Computed values

1. B1 MgO, scandium–vacancy defect pair (Sc$_{\mathrm{Mg}}$–V$_{\mathrm{Mg}}$), charge +2, spin 3/2, about C2v symmetry, nucleus: Mg with 6 O at 2.01 to 2.24 Å, 2.24 Å from the atom with the most spin, mean of 2 alike: r2SCAN on HSE06 geometries (remark: the isotropic part lacks core polarization) isotropic hyperfine constant a(²⁵Mg) 1.51 MHz, ²⁵Mg axial hyperfine parameter b (A∥ = a + 2b) -0.21 MHz
2. Ru (#194), S$_{\mathrm{i}}$ diffusion: RPBE on rescaled r2SCAN geometries (remark: not checked against measurements; the small cell strains the interstitial, raising its energy; the small cell strains the saddle, raising its energy) migration barrier for 3D diffusion without ZPE correction 1.02 eV, ZPE-corrected 3D migration barrier (ZPE from r2SCAN) 1.01 eV
3. NiCp2 adsorbed on bare Mo(110), molecularly adsorbed at 0.89 per nm²: rev-vdW-DF2 (remark: the same calculation in r2SCAN+rVV10 missed its lab check; partly dissociated, with a bond stretched by over 18%; at best metastable, as a reacted form is lower in r2SCAN+rVV10) adsorption energy (negative if bound) -5.18 eV
4. TiN(111), with a full layer of NH in the places of the next N, reacted MeSO3H (split into CH3O3S (with no bond to the surface) and H (on N)), coverage 1.08 per nm²: r2SCAN on r2SCAN+rVV10 geometries (remark: an idealized termination; other products may be lower) work function after adsorption 3.87 eV